Simulation summary

When InGaAlP3 [Imm2] is calculated with PET-OMAD-S+D3(BJ) (machine-learned potential), the enthalpy of formation is -0.33 eV atom⁻¹.